Task: estimate the RPBE result for diffusion of the pair of substitutional Si and a vacancy on Ni sites along the Σ3 (111)[1-10] symmetric tilt grain boundary in CsCl-type NiAl (remark: not checked against measurements; the defect's lowest form includes an antisite, and might come apart).
Answer: energy change on moving the defect from bulk NiAl to the boundary (negative if energetically favourable) -1.23 eV